First-principles data

We ran DFT (LDA) on an α-In2Se3-type monolayer of GaInS3 (S-Ga-S-In-S from the bottom) (vs. polar structure (tetrahedral metal below), oppositely polarized structure, lattice relaxed separately) (remark: not checked against measurements) and found that its energy relative to the polar form is 428.92 meV per 5-atom cell. When an α-In2Se3-structured In2Te3 single layer (in a form with sixfold metals and the middle anion off-centre, on its own relaxed lattice) is calculated with r2SCAN+rVV10 (remark: not checked against measurements), the energy relative to the polar form is 29.10 meV per 5-atom cell.